Co3CuS8 in R-3, Sn substituting for Co, 1 in 6 by DFT-PBEsol => a-axis lattice constant 7.931 Å, unit-cell parameter c 9.694 Å, average distance from the impurity site to the 6 nearest atoms 2.575 Å, ΔV_atom/V_atom 8.078 %
MgCoO3 in R-3 by DFT-r2SCAN => a-axis lattice constant 4.882 Å, unit-cell parameter c 13.52 Å
Ta2Pd in Fmmm by DFT-r2SCAN => a-axis lattice constant 3.642 Å, unit-cell edge length b 4.291 Å, unit-cell parameter c 12.86 Å, mass density 15.48 g/cm³, average distance from each atom to its closest neighbor 2.779 Å, minimum nearest-neighbour distance 2.779 Å
Hf4BN2 in Cmcm by DFT-r2SCAN => a-axis lattice constant 3.274 Å, unit-cell edge length b 10.56 Å, unit-cell parameter c 11.01 Å
ordered Sn0.25Ge0.75O2 in Pmmm, Ge-site Al (site 3 of 3), sublattice concentration 1/9 by DFT-r2SCAN => a-axis lattice constant 2.959 Å, unit-cell edge length b 6.352 Å, unit-cell parameter c 6.394 Å, average distance from the impurity site to the 6 nearest atoms 1.914 Å, ΔV_atom/V_atom -0.113 %
IrNiSi in F-43m, Si-site Ga, sublattice concentration 1/8 by DFT-r2SCAN => a-axis lattice constant 5.462 Å, average distance from the impurity site to the 8 nearest atoms 2.418 Å, ΔV_atom/V_atom 1.067 %
Co2NiAg in I4/mmm, Au substituting for Co, 1 in 18 by DFT-PBEsol => a-axis lattice constant 3.594 Å, unit-cell parameter c 7.560 Å, average distance from the impurity site to the 12 nearest atoms 2.668 Å, ΔV_atom/V_atom 1.712 %
ordered Hg0.25Zn0.75S0.75Te0.25 in P3m1 by DFT-HSE06 => a-axis lattice constant 4.049 Å, unit-cell parameter c 13.31 Å, mass density 5.453 g/cm³, average distance from each atom to its closest neighbor 2.418 Å, minimum nearest-neighbour distance 2.329 Å
ordered Hf0.25Zr0.75Sb0.5As0.5 in P3m1, As-site Ge (next to 6 Zr), sublattice concentration 1/8 by DFT-r2SCAN => a-axis lattice constant 3.926 Å, unit-cell parameter c 13.34 Å, average distance from the impurity site to the 6 nearest atoms 2.690 Å, ΔV_atom/V_atom 0.147 %
Ta4InSe4S4 in F-43m by DFT-r2SCAN => a-axis lattice constant 10.47 Å, mass density 7.417 g/cm³, average distance from each atom to its closest neighbor 2.461 Å, minimum nearest-neighbour distance 2.415 Å
L12 FePt3 in Pm-3m by DFT-PBEsol (remark: not the ground state) => a-axis lattice constant 3.856 Å; vs experiment: a = 3.871 Å (L1_2)
Au2Sn3 in R-3c, Au-site Cd, sublattice concentration 1/12 by DFT-r2SCAN => a-axis lattice constant 7.325 Å, unit-cell parameter c 16.31 Å, average distance from the impurity site to the 7 nearest atoms 2.939 Å, ΔV_atom/V_atom 1.178 %
MgScNiCu in F-43m by DFT-r2SCAN => a-axis lattice constant 6.257 Å
ordered CdS0.2Te0.8 in I-4m2 by DFT-HSE06 => a-axis lattice constant 4.555 Å, unit-cell parameter c 31.96 Å, mass density 5.532 g/cm³, average distance from each atom to its closest neighbor 2.764 Å, minimum nearest-neighbour distance 2.618 Å
Ti3MoAl2 in P-3m1 by DFT-r2SCAN => a-axis lattice constant 4.476 Å, unit-cell parameter c 5.511 Å, mass density 5.097 g/cm³, average distance from each atom to its closest neighbor 2.690 Å, minimum nearest-neighbour distance 2.658 Å
ScCu3Ga2 in P6_3/mmc, Sc-site Hf, sublattice concentration 1/6 by DFT-r2SCAN => a-axis lattice constant 4.135 Å, unit-cell parameter c 11.65 Å, average distance from the impurity site to the 14 nearest atoms 2.883 Å, ΔV_atom/V_atom -0.274 %